zinc-blende GaP (F-43m), interstitial H, in its lowest form at each charge
functional: HSE06 hybrid DFT
remark: not checked against measurements
relaxation volume for q = -1, E<sub>F</sub> at the VBM: 2.3 Å3
relaxation volume for q = -1, E<sub>F</sub> at the CBM: 5.4 Å3
change in formation energy per unit tensile biaxial strain in the (001) plane for charge state -1 with the Fermi level at the valence band maximum: -14 meV/%
minimum ∂E<sub>form</sub>/∂ε over orientations, uniaxial tension along [110] with lateral relaxation, charge state -1, Fermi level at E<sub>v</sub>: -14 meV/%
upper limit over orientations of the formation energy vs. tensile strain slope, uniaxial stress along [110], charge -1, Fermi energy at the valence band edge: 0 meV/%

C (Fd-3m), Cd on C's site, in its lowest form at each charge
functional: DD-r2SCAN
relaxation volume for q = +1, E<sub>F</sub> at the VBM: 14.8 Å3
relaxation volume for q = +1, E<sub>F</sub> at the CBM: 15.7 Å3
change in formation energy per unit tensile biaxial strain in the (001) plane for charge state +1 with the Fermi level at the valence band maximum: -773 meV/%
linear coefficient of E<sub>f</sub>(ε) for uniaxial stress in the [110] direction, ε > 0 in tension, charge state +1, ε<sub>F</sub> at the VBM: -383 meV/%

TiSi2 (Fddd), off-center B on Ti's site, with a the shortest axis and c the longest
functional: r2SCAN meta-GGA
remark: another form has nearly the same energy
relaxation volume V<sub>rel</sub> calculated with a supercell of 192 lattice sites: -1.5 Å3
shortest defect–Si distance: 2.09 Å
B defect-atom offset from the site center, Δr: 1.16 Å
Bader charge of the B defect atom: -1.33 e

β-NiAl, Be at the Ni position
functional: RPBE
remark: not checked against measurements
relaxation volume ΔV<sub>rel</sub>: -0.5 Å3
rate of change of formation energy with (001) in-plane biaxial tensile strain: 3 meV/%
dE_f/dε (uniaxial stress ∥ [100], tensile ε > 0): 1 meV/%

β-Si<sub>3</sub>N<sub>4</sub>, Sc at the Si position, ground-state structure at each charge state q
functional: r2SCAN meta-GGA
remark: not checked against measurements
relaxation volume ΔV<sub>rel</sub> of the 0 charge state: 12.2 Å3

beta-Ga<sub>2</sub>O<sub>3</sub> (No. 12), Tc at the Ga position, ground-state structure at each charge state q
functional: r2SCAN meta-GGA
remark: not checked against measurements
relaxation volume for q = +2, E<sub>F</sub> at the VBM: 3.3 Å3
relaxation volume for q = +2, E<sub>F</sub> at the CBM: 17.8 Å3

BN (No. 216), N vacancy, ground-state structure at each charge state q
functional: HSE06 hybrid DFT
remark: not checked against measurements
relaxation volume ΔV<sub>rel</sub> of the 0 charge state: -1.3 Å3
(dE_f/dε_∥)_min over orientations, (001) biaxial strain, tension positive, q = 0: -27 meV/%
largest (most positive or least negative) strain derivative of the formation energy among defect orientations, (001) biaxial tension, q = 0: 207 meV/%
lowest slope of formation energy vs. tensile strain among defect orientations, uniaxial stress along [110], charge 0: -14 meV/%
rate of change of the formation energy with uniaxial-stress tensile strain along [110], q = 0, highest value over orientations: 104 meV/%

monoclinic HfO2 (P21/c), As on Hf's site, in its lowest form at each charge
functional: HSE06 hybrid DFT
remark: not checked against measurements
relaxation volume for q = -1, E<sub>F</sub> at the VBM: 6.2 Å3
relaxation volume for q = -1, E<sub>F</sub> at the CBM: 6.1 Å3
change in formation energy per unit tensile biaxial strain in the (001) plane for charge state -1 with the Fermi level at the valence band maximum: -93 meV/%
linear coefficient of E<sub>f</sub>(ε) for uniaxial stress in the [100] direction, ε > 0 in tension, charge state -1, ε<sub>F</sub> at the VBM: -91 meV/%

Ni<sub>2</sub>Si (No. 62), C at an interstitial site, most favorable position, C surrounded by 2 Si and 4 Ni atoms
functional: r2SCAN meta-GGA
remark: rough, from a coarse k-mesh
relaxation volume ΔV<sub>rel</sub>: 8.8 Å3

bixbyite In<sub>2</sub>O<sub>3</sub> (No. 206), S at an interstitial site, lowest-energy state along the hop path
functional: DFT (PBEsol)
remark: a rival form or path lies close; not checked against measurements
relaxation volume for q = +2, E<sub>F</sub> at the VBM: 20.5 Å3
relaxation volume for q = +2, E<sub>F</sub> at the CBM: 31.1 Å3

CuAu-I ordered In<sub>0.5</sub>Ga<sub>0.5</sub>As, As antisite on the Ga site, alloy with ordered site occupancies, energetically preferred defect structure taken separately for each charge
functional: HSE06 hybrid DFT
remark: not checked against measurements
relaxation volume ΔV<sub>rel</sub> of the 0 charge state: 11.7 Å3
strain derivative of the formation energy in charge state 0 under tensile biaxial strain in the (001) plane: -68 meV/%
slope of the formation energy with tensile strain under uniaxial stress along [100] of the tetragonal cell, charge 0: -33 meV/%

baddeleyite (ZrO<sub>2</sub>), As at an interstitial site, lowest-energy state along the hop path
functional: HSE06 hybrid DFT
remark: not checked against measurements
relaxation volume for q = -1, E<sub>F</sub> at the VBM: 10.3 Å3
relaxation volume for q = -1, E<sub>F</sub> at the CBM: 10.9 Å3

rock-salt TiC (No. 225), N at the C position
functional: RPBE
remark: not checked against measurements
relaxation volume ΔV<sub>rel</sub>: -1.3 Å3
rate of change of formation energy with (001) in-plane biaxial tensile strain: 29 meV/%
dE_f/dε (uniaxial stress ∥ [100], tensile ε > 0): 12 meV/%

GaN, N–P complex (N<sub>i</sub>–P<sub>N</sub>), ground-state structure at each charge state q
functional: r2SCAN meta-GGA
remark: not checked against measurements
relaxation volume for q = -1, E<sub>F</sub> at the VBM: 22.8 Å3
relaxation volume for q = -1, E<sub>F</sub> at the CBM: 17.1 Å3
change in formation energy per unit tensile biaxial strain in the (001) plane for charge state -1 with the Fermi level at the valence band maximum: -441 meV/%
minimum ∂E<sub>form</sub>/∂ε over orientations, uniaxial tension along [100] with lateral relaxation, charge state -1, Fermi level at E<sub>v</sub>: -157 meV/%
upper limit over orientations of the formation energy vs. tensile strain slope, uniaxial stress along [100], charge -1, Fermi energy at the valence band edge: -140 meV/%

zinc-blende SiC, B at the C position, ground-state structure at each charge state q
functional: r2SCAN meta-GGA
remark: not checked against measurements
relaxation volume ΔV<sub>rel</sub> of the 0 charge state: 4.9 Å3
strain derivative of the formation energy in charge state 0 under tensile biaxial strain in the (001) plane: -94 meV/%
lowest slope of formation energy vs. tensile strain among defect orientations, uniaxial stress along [110], charge 0: -74 meV/%
rate of change of the formation energy with uniaxial-stress tensile strain along [110], q = 0, highest value over orientations: -25 meV/%

HfZrO4 (Pc), La on Zr's site, an ordered alloy, in its lowest form at each charge
functional: HSE06 hybrid DFT
remark: not checked against measurements
relaxation volume for q = -1, E<sub>F</sub> at the VBM: 14.0 Å3
relaxation volume for q = -1, E<sub>F</sub> at the CBM: 12.2 Å3
change in formation energy per unit tensile biaxial strain in the (001) plane for charge state -1 with the Fermi level at the valence band maximum: -254 meV/%
linear coefficient of E<sub>f</sub>(ε) for uniaxial stress in the [100] direction, ε > 0 in tension, charge state -1, ε<sub>F</sub> at the VBM: -49 meV/%

Ni<sub>5</sub>Al<sub>3</sub> (No. 65), Al vacancy, 2b Wyckoff site of Al, a shorter than b
functional: r2SCAN meta-GGA
relaxation volume V<sub>rel</sub> calculated with a supercell of 192 lattice sites: -7.6 Å3
distance from the vacancy to the nearest Ni atom: 2.28 Å

zinc-blende Si<sub>0.5</sub>Ge<sub>0.5</sub>, Si vacancy, alloy with ordered site occupancies, energetically preferred defect structure taken separately for each charge
functional: DD-r2SCAN
remark: the spin is unsure; not checked against measurements
relaxation volume ΔV<sub>rel</sub> of the 0 charge state: -16.1 Å3
(dE_f/dε_∥)_min over orientations, (001) biaxial strain, tension positive, q = 0: 20 meV/%
largest (most positive or least negative) strain derivative of the formation energy among defect orientations, (001) biaxial tension, q = 0: 300 meV/%
lowest slope of formation energy vs. tensile strain among defect orientations, uniaxial stress along [110], charge 0: 10 meV/%
rate of change of the formation energy with uniaxial-stress tensile strain along [110], q = 0, highest value over orientations: 145 meV/%

Ir, W substitutional
functional: r2SCAN meta-GGA
remark: the same calculation in PBEsol missed its lab check
relaxation volume ΔV<sub>rel</sub>: 1.4 Å3
rate of change of formation energy with (111) in-plane biaxial tensile strain: -48 meV/%
dE_f/dε (uniaxial stress ∥ [100], tensile ε > 0): -14 meV/%

AlN, Zn at the Al position, ground-state structure at each charge state q
functional: r2SCAN meta-GGA
remark: not checked against measurements
relaxation volume ΔV<sub>rel</sub> of the 0 charge state: 3.4 Å3
strain derivative of the formation energy in charge state 0 under tensile biaxial strain in the (001) plane: -126 meV/%
slope of defect formation energy vs. axial tensile strain, uniaxial stress in the [100] direction, q = 0: -45 meV/%

TiN, vacancy–Cu complex (V<sub>Ti</sub>–Cu<sub>Ti</sub>), lowest-energy state along the hop path
functional: r2SCAN meta-GGA
remark: a rival form or path lies close; not checked against measurements
relaxation volume ΔV<sub>rel</sub>: -2.8 Å3

AuAl2 (Fm-3m), interstitial Al
functional: r2SCAN meta-GGA
relaxation volume V<sub>rel</sub> calculated with a supercell of 192 lattice sites: 7.3 Å3
shortest defect–Al distance: 2.74 Å
Bader charge of the Al defect atom: 1.01 e

MnP-type NiSi (No. 62), As at the Si position
functional: DFT (PBEsol)
remark: not checked against measurements
relaxation volume ΔV<sub>rel</sub>: 3.4 Å3
rate of change of formation energy with (001) in-plane biaxial tensile strain: -53 meV/%
dE_f/dε (uniaxial stress ∥ [100], tensile ε > 0): -11 meV/%

rhombohedral LaAlO<sub>3</sub> (No. 167), Cu at the Al position, ground-state structure at each charge state q
functional: HSE06 hybrid DFT
remark: rough, as the host's stress is far from linear; not checked against measurements
relaxation volume ΔV<sub>rel</sub> of the 0 charge state: 3.6 Å3

α-MoSi<sub>2</sub>, Rh at the Mo position
functional: RPBE
remark: not checked against measurements
relaxation volume ΔV<sub>rel</sub>: 0.0 Å3
rate of change of formation energy with (001) in-plane biaxial tensile strain: -30 meV/%
dE_f/dε (uniaxial stress ∥ [100], tensile ε > 0): -11 meV/%

α-Al<sub>2</sub>O<sub>3</sub> (No. 167), Au at the Al position, ground-state structure at each charge state q
functional: r2SCAN meta-GGA
remark: not checked against measurements
relaxation volume ΔV<sub>rel</sub> of the 0 charge state: 11.3 Å3

Si, Be substitutional, ground-state structure at each charge state q
functional: r2SCAN meta-GGA
remark: the spin is unsure
relaxation volume ΔV<sub>rel</sub> of the 0 charge state: -6.1 Å3
strain derivative of the formation energy in charge state 0 under tensile biaxial strain in the (001) plane: 47 meV/%
lowest slope of formation energy vs. tensile strain among defect orientations, uniaxial stress along [110], charge 0: -5 meV/%
rate of change of the formation energy with uniaxial-stress tensile strain along [110], q = 0, highest value over orientations: 49 meV/%

cubic BAs (No. 216), C at the As position, ground-state structure at each charge state q
functional: DD-r2SCAN
remark: not checked against measurements
relaxation volume for q = -1, E<sub>F</sub> at the VBM: -16.8 Å3
relaxation volume for q = -1, E<sub>F</sub> at the CBM: -15.8 Å3
change in formation energy per unit tensile biaxial strain in the (001) plane for charge state -1 with the Fermi level at the valence band maximum: 234 meV/%
linear coefficient of E<sub>f</sub>(ε) for uniaxial stress in the [110] direction, ε > 0 in tension, charge state -1, ε<sub>F</sub> at the VBM: 115 meV/%

CuAl<sub>2</sub> (No. 140), Mo at the Al position
functional: r2SCAN meta-GGA
relaxation volume V<sub>rel</sub> calculated with a supercell of 192 lattice sites: -2.2 Å3
shortest defect–Al distance: 2.55 Å
Mo defect-atom offset from the site center, Δr: 0.36 Å
Bader charge of the Mo defect atom: -0.61 e

rutile SnO2 (P42/mnm), N on O's site, in its lowest form at each charge
functional: r2SCAN meta-GGA
remark: not checked against measurements
relaxation volume ΔV<sub>rel</sub> of the 0 charge state: 3.0 Å3

α-quartz SiO2 (P3221), F on O's site next to a vacancy of Si, in its lowest form at each charge
functional: HSE06 hybrid DFT
remark: not checked against measurements
relaxation volume for q = +1, E<sub>F</sub> at the VBM: -11.6 Å3
relaxation volume for q = +1, E<sub>F</sub> at the CBM: 5.3 Å3
change in formation energy per unit tensile biaxial strain in the (001) plane for charge state +1 with the Fermi level at the valence band maximum: 70 meV/%
minimum ∂E<sub>form</sub>/∂ε over orientations, uniaxial tension along [100] with lateral relaxation, charge state +1, Fermi level at E<sub>v</sub>: -38 meV/%
upper limit over orientations of the formation energy vs. tensile strain slope, uniaxial stress along [100], charge +1, Fermi energy at the valence band edge: 121 meV/%

Pd (No. 225), C trapped at a vacancy, C coordinated by 5 Pd
functional: r2SCAN meta-GGA
remark: run without spin, though r2SCAN would give the crystal moments; rough, from a coarse k-mesh
relaxation volume ΔV<sub>rel</sub>: 2.8 Å3